First-principles data

When Cd2ZrO4 in Imma is calculated with GGA-PBEsol, the mh* (harmonic average over directions) is 1.462 m₀, the G_Hill is 37.24 GPa, the Hill Young's modulus EH is 102.2 GPa, the Poisson's ratio (Hill) is 0.372 and the longitudinal wave velocity of the polycrystalline aggregate is 5.347 km s⁻¹.

When Hf2SnS2Se4 in P3m1 is calculated with r2SCAN+rVV10, the mh* (harmonic average over directions) is 0.292 m₀.

When Ga2GeS in I-42d is calculated with r²SCAN, the mh* (harmonic average over directions) is 0.262 m₀.

When Cs2HgSiSe4 in I-42m is calculated with r²SCAN (remark: doubtful), the mh* (harmonic average over directions) is 0.873 m₀.